Calculated properties

- CsRbMgPb (P4/nmm, no. 129): r²SCAN calculated E_g 0.00 eV
- TaNi₂B₂ (I4/mmm, no. 139): r²SCAN average volume per atom 9.6 Å³/atom
- NaTl₃Mo₂O₈ (P-3m1, no. 164): r²SCAN heat of formation -1.82 eV/atom
- Co(BF₄)F (C2/c, no. 15), double counting: following, kelvin: 600: PBEsol+DMFT at 600 K, paramagnetic DMFT band gap in the paramagnetic phase 6.0 eV, maximum persistent local magnetic moment along one axis in the paramagnetic state (DMFT) 2.9 μ_B, maximum DMFT instantaneous local moment √⟨m_z²⟩ 2.95 μ_B
- U₂OsC₂ (I4/mmm, no. 139): r²SCAN crystallographic density D_x 15.25 g/cm^3, decomposition energy (negative if stable) -58 meV atom⁻¹, cohesive energy 7.14 eV/atom, density of states at the Fermi energy 0.40 per eV per atom
- Ac₂NiO₄ (P4/nmm, no. 129): r2SCAN+U+rVV10 crystallographic density D_x 8.96 g/cm^3, decomposition energy (negative if stable) 46 meV atom⁻¹
- LiMnAsO4 (Pnma): r2SCAN+U largest atom-resolved magnetic moment 4.24 μ_B, saturation magnetic polarisation J_s 0.00 T, lowest energy among non-FM spin configurations, referenced to FM -14 meV per magnetic atom
- TcO₂·2H₂O (C2/c, no. 15): r²SCAN net spin moment 0.00 μB per atom
- V₂MoZn (Fm-3m, no. 225): r²SCAN calculated E_g 0.00 eV
- Li₂TlBO₃ (P-1, no. 2): r²SCAN calculated E_g 2.80 eV
- ThMnPN (P4/nmm, no. 129): r2SCAN+rVV10 shear modulus μ 53 GPa, E 132 GPa
- Cs₄CrAgAs₃ (Pm, no. 6): r2SCAN+rVV10 crystallographic density D_x 4.69 g/cm^3, decomposition energy (negative if stable) 22 meV atom⁻¹, cohesive energy 2.62 eV/atom
- BeMnSiO4 (I-4): r2SCAN+U crystallographic density D_x 3.39 g/cm^3, decomposition energy (negative if stable) 58 meV atom⁻¹
- Na₂CaFe₂O₅ (P-1, no. 2): r2SCAN+U largest atom-resolved magnetic moment 3.99 μ_B, saturation magnetic polarisation J_s 0.00 T, lowest energy among non-FM spin configurations, referenced to FM -20 meV per magnetic atom
- CaMnO2 (I41/amd): r2SCAN+U net spin moment 0.00 μB per atom
- NaSbF₆ (sodium antimony hexafluoride) (Fm-3m, no. 225): GGA-PBE crystallographic density D_x 2.79 g/cm^3, cohesive energy 3.84 eV/atom